Compound, System, Theory, Remark, Result
unsupported (100) nanosheet comprising 5 cationic layers of orthorhombic Pca21-HfO2, "polar axis along c, clean surfaces", HSE06 on r2SCAN+rVV10 geometries, not checked against measurements, surface energy (mean of both faces) 1.51 J/m2; energy relative to the bulk monoclinic (P21/c) phase 548.8 meV per cation; energy of the crystal that it was cut from relative to the bulk monoclinic (P21/c) phase 72.4 meV per cation; magnitude of the difference between its faces' vacuum levels 0.00 eV
unsupported (111) nanosheet comprising 5 cationic layers of orthorhombic Pca21-ZrO2, "polarization axis c, +3% applied biaxial strain, 1 OH⁻ bound to the positively poled surface and as many H⁺ to the negatively poled one per 49 Å² cell", r2SCAN+rVV10, not checked against measurements, "surface energy (mean of both faces, relative to the equally strained crystal and free H2O at 0 K) 1.29 J/m2; energy relative to the bulk monoclinic (P21/c) phase without strain and free H2O at 0 K 485.9 meV per cation; energy of the equally strained crystal that it was cut from relative to the bulk monoclinic (P21/c) phase without strain 94.4 meV per cation; energy change from the bare film (per pair of charges put on the faces, taking up H2O, negative if favorable) -1.808 eV"
"a free-standing (11-20) film of 10 cation layers cut from α (corundum, R-3c) Al2O3", "indexed on a 4.8 × 4.8 × 13.0 Å cell, bare", PBEsol on r2SCAN+rVV10 geometries, not checked against measurements, "surface energy (mean of both faces) 2.16 J/m2; energy relative to the bulk α (corundum, R-3c) phase 239.4 meV per cation; magnitude of the difference between its faces' vacuum levels 0.00 eV"
a free-standing (100) film of 6 cation layers cut from polar orthorhombic (Pca21) Hf0.5Zr0.5O2, "polar axis c, Hf and Zr in alternate planes, at -1.5% biaxial strain, bare", r2SCAN+rVV10, not checked against measurements, "surface energy (mean of both faces, relative to the equally strained crystal) 1.91 J/m2; energy relative to the bulk monoclinic (P21/c) phase without strain 549.3 meV per cation; energy of the equally strained crystal that it was cut from relative to the bulk monoclinic (P21/c) phase without strain 59.1 meV per cation; vacuum level at the polarization's positive face minus that at its negative face -0.20 eV"
"free-standing GeO2(101) thin film (rutile, P42/mnm, 6 cation layers)", bare slab subjected to a biaxial strain of -2%, r2SCAN+rVV10, not checked against measurements, "surface energy (mean of both faces, relative to the equally strained crystal) 1.99 J/m2; energy relative to the bulk rutile (P42/mnm) phase without strain 494.6 meV per cation; energy of the equally strained crystal that it was cut from relative to the bulk rutile (P42/mnm) phase without strain 33.8 meV per cation; magnitude of the difference between its faces' vacuum levels 0.00 eV"
free-standing α-PbO2-type (Pbcn) TiO2(001) slab with 7 cation layers, "indices based on a 4.5 × 5.5 × 4.9 Å unit cell, bare surfaces", PBEsol on r2SCAN+rVV10 geometries, not checked against measurements, surface energy (mean of both faces) 1.21 J/m2; magnitude of the difference between its faces' vacuum levels 0.00 eV